DFT results

DFT (PBEsol) predicts that Fe2InO (I41/amd) (remark: not the ground state) has a density of 6.593 g/cm³, a mean distance to the nearest neighbour of 2.112 Å, a lattice constant a of 4.649 Å, a lattice constant c of 11.31 Å and a mean distance from the In site to its 20 nearest neighbours of 3.304 Å.
LDA+U predicts that CaCoS₂O₈ (C2/m) (moments aligned in the same direction) has a largest spin moment on one atom of 2.529 μB.
DD-r²SCANH gives beta-cristobalite silica (I4̄2d) (+1.2% isotropic strain within the (100) plane) a calculated band gap of 10.5 eV. Experimentally, unstrained SiO2 (quartz, P3121) has a band gap of 9.0 eV (approximate).
DFT (PBEsol) predicts that CdTiTeO6 (P-31c) has a hole mass (harmonic mean over directions) of 1.658 m_e.